First-principles data

Crystal; Case; Functional; Remark; Harmonic O-H stretch wavenumber [cm-1]; O-H bond length [Å]; Bader charge of H [e]
interstitial H in amorphous In-W oxide (In:W = 14:1); charge -1, as a hydroxyl whose O is bonded to In at 2.19 Å, In at 2.36 Å, In at 2.38 Å, with the next O 2.3 Å from H; r²SCAN; "a learned potential made the glass; this method's wavenumbers just missed their lab check"; 3691; 0.968; 0.57
interstitial hydrogen in amorphous indium gallium oxide (In:Ga = 2:1); charge +1, as a hydroxyl whose O is bonded to In at 2.13 Å, In at 2.29 Å, In at 2.31 Å, with the next O 1.67 Å from H; r²SCAN; "a learned potential made the glass; this method's wavenumbers just missed their lab check"; 3234; 0.989; 0.60
interstitial hydrogen in amorphous gallium zinc oxide (Ga:Zn = 1:1); charge -1, as a hydroxyl whose O is bonded to Ga at 1.95 Å, Zn at 2.05 Å, with the next O 2.51 Å from H; r²SCAN; "a learned potential made the glass; this method's wavenumbers just missed their lab check"; 3682; 0.970; 0.59
interstitial hydrogen in amorphous indium gallium oxide (In:Ga = 1:2); charge -1, as a hydroxyl whose O is bonded to Ga at 2.06 Å, Ga at 2.08 Å, In at 2.23 Å, with the next O 1.45 Å from H; r²SCAN; "a learned potential made the glass; this method's wavenumbers just missed their lab check"; 2378; 1.033; 0.62
interstitial H in a non-crystalline In-Ga-Zn mixed oxide (In:Ga:Zn = 3:2:1 by moles of metal); charge -1, as a hydroxyl whose O is bonded to Ga at 1.97 Å, In at 2.22 Å, In at 2.36 Å, with the next O 1.6 Å from H; r²SCAN; "a learned potential made the glass; this method's wavenumbers just missed their lab check"; 2882; 1.007; 0.64
interstitial H in a non-crystalline In-Ga-Zn mixed oxide (In:Ga:Zn = 1:3:6 by moles of metal); charge -1, as a hydroxyl whose O is bonded to Zn at 2.02 Å, In at 2.20 Å, In at 2.26 Å, with the next O 1.61 Å from H; r²SCAN; "a learned potential made the glass; this method's wavenumbers just missed their lab check"; 2948; 1.002; 0.61
interstitial H in amorphous In-Zn oxide (In:Zn = 5:1); charge +1, as a hydroxyl whose O is bonded to Zn at 2.04 Å, In at 2.23 Å, In at 2.36 Å, with the next O 1.75 Å from H; r²SCAN; "a learned potential made the glass; this method's wavenumbers just missed their lab check"; 3177; 0.992; 0.60
interstitial H in loosely packed, low-density amorphous InGaZnO4 (4.75 g/cm³); charge +1, as a hydroxyl whose O is bonded to Ga at 1.92 Å, In at 2.15 Å, with the next O 2.43 Å from H; r²SCAN; "a learned potential made the glass; this method's wavenumbers just missed their lab check"; 3630; 0.973; 0.63
interstitial H in amorphous In-Ga oxide (In:Ga = 3:1); charge +1, as a hydroxyl whose O is bonded to In at 2.19 Å, In at 2.29 Å, In at 2.33 Å, with the next O 1.8 Å from H; r²SCAN; "a learned potential made the glass; this method's wavenumbers just missed their lab check"; 3188; 0.992; 0.62
interstitial H in a non-crystalline In-Ga-Zn mixed oxide (In:Ga:Zn = 1:4:1 by moles of metal); charge +1, as a hydroxyl whose O is bonded to Ga at 2.01 Å, Ga at 2.12 Å, In at 2.26 Å, with the next O 1.71 Å from H; r²SCAN; "a learned potential made the glass; this method's wavenumbers just missed their lab check"; 3249; 0.989; 0.61
interstitial H in amorphous In-Ga-Sn oxide (In:Ga:Sn = 4:1:1); charge -1, as a hydroxyl whose O is bonded to In at 2.07 Å, In at 2.11 Å, with the next O 1.63 Å from H; r²SCAN; "a learned potential made the glass; this method's wavenumbers just missed their lab check"; 3185; 0.989; 0.63
interstitial H in a non-crystalline In-Ga-Zn mixed oxide (In:Ga:Zn = 2:1:3 by moles of metal); charge +1, as a hydroxyl whose O is bonded to In at 2.12 Å, Zn at 2.24 Å, In at 2.28 Å, with the next O 1.65 Å from H; r²SCAN; "a learned potential made the glass; this method's wavenumbers just missed their lab check"; 2857; 1.009; 0.62